First-principles data

Task: estimate the LAK on r2SCAN geometries result for a Zn atom (bonded to 4 O; 3.28 Å from the defect) at interstitial H (charge -1; as a hydroxyl; nearest metals Zn at 2.7 Å, In at 2.7 Å, Ga at 3.0 Å, Ga at 3.1 Å and In at 3.2 Å) in amorphous InGaZnO4 of low density (5.24 g/cm³) (remark: such values missed their lab check; a learned potential made the glass; metals trap two of the electrons, and in HSE06 such forms are almost never as stable as charge +1; includes a lasting rearrangement of the glass).
Answer: electric quadrupole interaction constant C_Q(⁶⁷Zn) 35.6 MHz